{"compound": "substitutional N on an O site near the amorphous SiO2/amorphous InGaZnO4 interface", "system": "d_int = 3.0 Å (in a-InGaZnO4, from interface #1)", "method": "r²SCAN", "remark": "one site in one model; one charge is only metastable; the glass itself may hold the carrier; includes a wider rearrangement of the stack; an unsure charge correction; its depth differs with its charge; the same calculation in HSE06 missed its lab check", "(+4/+3) charge transition level above the a-InGaZnO4 VBM [eV]": 1.64, "(+3/+2) charge transition level above the a-InGaZnO4 VBM [eV]": 1.57}